DFT results

At the r²SCAN level, Ti5VRu4 in P4/mmm shows a C11 of 375 GPa, a C12 of 93.3 GPa, a C13 of 111 GPa, a C33 of 369 GPa, a C44 of 88.8 GPa and a C66 of 86.4 GPa.
According to r²SCAN, Sc12C5O in C2/m has a C44 of 18.5 GPa, a C55 of 18.6 GPa, a C66 of 78.7 GPa, a C15 of 11.9 GPa, a C25 of -11.8 GPa and a C35 of 0.0 GPa.
At the r²SCAN level, YAgZnF6 in P-31c shows a C11 of 104 GPa, a C12 of 70.8 GPa, a C13 of 37.5 GPa, a C33 of 37.4 GPa, a C44 of 11.8 GPa and a C15 of 4.0 GPa.
According to r2SCAN+U, GaVO3 in P21/m has a C46 of 22.8 GPa.
At the r2SCAN+rVV10 level, Li2C2O2N8·4H2O in P-1 shows a C45 of -12.6 GPa, a C46 of 2.4 GPa and a C56 of 2.6 GPa.
According to r²SCAN, PdGaAl2 in P21/m has a C46 of -7.7 GPa.
At the r²SCAN level, La2Zn3InAl4 in P-4m2 shows a C11 of 134 GPa, a C12 of 31.1 GPa, a C13 of 54.9 GPa, a C33 of 125 GPa, a C44 of 63.1 GPa and a C66 of 53.7 GPa.
At the r²SCAN level, Ti6Ir5Cu in Cmmm shows a C44 of 95.8 GPa, a C55 of 99.6 GPa and a C66 of 79.2 GPa.